DFT results

formula, space group, system, functional, electron affinity [eV]
Cu2ZrS3, C2/m, "(001) surface, 6.4 Å film", BEEF-vdW, 4.2
ZrPd2O6, P-31m, "(11-20) surface, 7.6 Å film", r2SCAN+D3(BJ), 6.5
BaAgBiTe3, "P2_1/m, no. 11", "(010) surface plane, film thickness 4.5 Å", DFT (PBEsol), 3.5
Sc2InAlN4, "P4/mmm, no. 123", "(110) surface plane, film thickness 4.4 Å", HSE12, 2.8
MgS2, "Pa-3, no. 205", "(001) surface plane, film thickness 6.1 Å", LAK, 2.9
Ga2Al3AsSb4, Cm, "(010) surface, 8.6 Å film", DFT-LDA, 4.3
Cs5HBr4, "I4/mmm, no. 139", "(110) surface plane, film thickness 10.7 Å", DFT (PBEsol), 1.1
InGa2AlS6, "C2/c, no. 15", "(001) surface plane, film thickness 6.2 Å", DFT (PBEsol), 4.4